First-principles data

* WB(001)/InAs(100) stack: r²SCAN+rVV10 shortest interfacial contact distance 2.10 Å, interface dipole Δ -0.722 eV
* Ag(100)/Sr<sub>2</sub>Ta<sub>2</sub>O<sub>7</sub>(010) stack, coincidence cell 2: r²SCAN+rVV10 (remark: this method failed a lab check: work of separation) separation work 0.619 J m-2
* Fm-3m TiN(100) on P-4m2 HgCdTe2(001) [zincblende (100)]: r²SCAN+rVV10 (remark: this method failed a lab check: work of separation) separation work 0.689 J m-2
* Zn<sub>x</sub>Cd<sub>1−x</sub>Se (x = 0.375)/Cd<sub>x</sub>Mg<sub>1−x</sub>S (x = 0.0625) interface, (001) orientation, at the in-plane lattice constant of Zn<sub>0.625</sub>Cd<sub>0.375</sub>Se: HSE06 + spin-orbit coupling CBO (Cd<sub>0.0625</sub>Mg<sub>0.9375</sub>S − Zn<sub>0.375</sub>Cd<sub>0.625</sub>Se) 1.15 eV, VBO (Zn<sub>0.375</sub>Cd<sub>0.625</sub>Se − Cd<sub>0.0625</sub>Mg<sub>0.9375</sub>S) 1.36 eV, theoretical E<sub>g</sub>(Zn<sub>0.375</sub>Cd<sub>0.625</sub>Se) 1.60 eV, theoretical E<sub>g</sub>(Cd<sub>0.0625</sub>Mg<sub>0.9375</sub>S) 4.10 eV
* Fd-3m CoAl2O4(100) on Fm-3m LiF(100): r²SCAN+rVV10 separation work 0.778 J m-2, shortest interfacial contact distance 1.76 Å, interface dipole Δ 0.734 eV
* ZnCl<sub>2</sub>(110)/SrCaGe(101) stack: r²SCAN+rVV10 separation work 1.24 J m-2, shortest interfacial contact distance 2.32 Å, interface dipole Δ 1.37 eV
* In0.9375Ga0.0625As/GaAs0.1875Sb0.8125 on In0.9375Al0.0625As(001): HSE06 + spin-orbit coupling CBO (GaAs<sub>0.1875</sub>Sb<sub>0.8125</sub> − In<sub>0.9375</sub>Ga<sub>0.0625</sub>As) 0.676 eV, VBO (In<sub>0.9375</sub>Ga<sub>0.0625</sub>As − GaAs<sub>0.1875</sub>Sb<sub>0.8125</sub>) -0.515 eV, theoretical E<sub>g</sub>(In<sub>0.9375</sub>Ga<sub>0.0625</sub>As) 0.315 eV, theoretical E<sub>g</sub>(GaAs<sub>0.1875</sub>Sb<sub>0.8125</sub>) 0.476 eV
* Fd-3m YPt2(100) on Pa-3 RuS2(100): r²SCAN+rVV10 shortest interfacial contact distance 2.33 Å, interface dipole Δ -1.55 eV